Calculated properties

According to ωB97M-V//ωB97X-D3(BJ), the gas-phase dissociative ionization e⁻ + SiH(NSi2H6) → SiH⁺ + NSi2H6 + 2 e⁻ (remark: not checked against measurements) has a 0 K thermochemical limit for the reaction of 12.41 eV.